{"compound": "a free-standing (112) film of 7 cation layers cut from tetragonal (P42/nmc) HfO2", "system": "indexed on a 3.6 × 3.6 × 5.2 Å cell, bare", "method": "PBEsol on r²SCAN+rVV10 geometries", "remark": "not checked against measurements; the film left that phase as it relaxed, and what it became depends on the search", "surface excess energy per unit area relative to the parent crystal, averaged over both sides [J m-2]": 1.593, "E_rel (reference: bulk monoclinic P21/c) [meV per cation]": 651.2, "magnitude of the vacuum-level offset between the two faces [eV]": 0.16}
{"compound": "slab model of the orthorhombic Pca21 ZrO2 (100) surface (free-standing, 6 cation layers)", "system": "polar direction c, at the film's own equilibrium in-plane lattice, areas of the bulk-truncated cell, no surface passivation", "method": "LDA on r²SCAN+rVV10 geometries", "remark": "not checked against measurements; the film left that phase as it relaxed, and what it became depends on the search", "surface excess energy per unit area relative to the parent crystal, averaged over both sides [J m-2]": 1.290, "E_rel (reference: bulk monoclinic P21/c) [meV per cation]": 385.5, "magnitude of the vacuum-level offset between the two faces [eV]": 0.00}
{"compound": "t-Hf0.5Zr0.5O2 (110) slab in vacuum (P42/nmc, 6 cation layers)", "system": "indexed on a 3.6 × 3.6 × 5.2 Å cell, Hf and Zr in alternate planes, with 1 × (3 O replaced by 2 N) on each face per 26 Å² cell", "method": "r²SCAN on r²SCAN+rVV10 geometries", "remark": "not checked against measurements; the film left that phase as it relaxed, and what it became depends on the search", "excess energy normalised to surface area, averaged over both sides, taking the crystal and free NH3 and H2O at 0 K as zero [J m-2]": 4.560, "E_form referenced to monoclinic P21/c bulk and free molecular NH3 and H2O at 0 K [meV per cation]": 1358.1, "substitution energy relative to the bare film per 3 O replaced with 2 N, with NH3 as reactant and H2O as product (negative if favourable) [eV]": 4.321, "magnitude of the vacuum-level offset between the two faces [eV]": 0.04}